Simulation summary

crystal; space group; case; functional; remark; result
C₁₂H₁₂HoNaO₁₂; C222₁; (001) facet, terminated by 2 H (out of CH₂) over O, O, O, C (out of CH₂) and H, from the bulk band edges; r²SCAN+rVV10; 4f levels left out; electron affinity 3.35 eV
Ge2 Ni2 U1; I4/mmm; (103) facet, terminated by Ni over Ge; DFT-r2SCAN; -; moment within spheres of topmost atoms (U) 2.34 μB